boron nitride (space group #216), B_{i}, charge +2, spin 1/2, about C3v symmetry, nucleus: B with 4 N at 1.53 to 1.60 Å, 2.33 Å from the atom with the most spin, mean of 3 alike
functional: HSE
remark: this charge is never the stable one; in a test radical the isotropic part was over 25% off the all-electron value
principal ¹¹B hyperfine coupling constant of smallest magnitude: 18.5 MHz
intermediate-magnitude principal value of the ¹¹B hyperfine tensor: 20.3 MHz
¹¹B principal hyperfine component Azz (largest in magnitude): 27.0 MHz
core polarisation term of the ¹¹B isotropic HFCC: -1.92 MHz